Simulation summary

According to HSE06, BiTlO2 (space group Pmm2, No. 25) has a magnetic moment of 0.00 μB/atom.
According to r2SCAN, TiPb2O4 (space group I4/mmm, No. 139) has a magnetic moment of 0.00 μB/atom.
At the r2SCAN level, CdOHBr (space group P63mc, No. 186) shows a magnetic moment of 0.00 μB/atom.
At the r2SCAN level, NbPS (space group Immm, No. 71) shows a magnetic moment of 0.00 μB/atom.
According to r2SCAN+rVV10, BaS2 (space group C2/c) has a magnetic moment of 0.00 μB/atom.
At the PBEsol level, Y2PtAu (space group Fm-3m) shows a magnetic moment of 0.00 μB/atom.
According to r2SCAN+U, CrAlMgO4 spinel (space group Imma, No. 74) has a magnetic moment of 0.00 μB/atom.
At the r2SCAN level, Y2C electride (space group R-3m, No. 166) shows a magnetic moment of 0.10 μB/atom.
At the PBE level, MgOsB4 (space group Cmmm) shows a magnetic moment of 0.00 μB/atom.
According to r2SCAN+rVV10, HfSrTl2S4 (space group C2/c, No. 15) has a magnetic moment of 0.00 μB/atom.
According to r2SCAN+rVV10, tetragonal BaCN2 has a magnetic moment of 0.00 μB/atom.
According to r2SCAN, AlLa2SiH3 (space group Amm2, No. 38) has a magnetic moment of 0.00 μB/atom.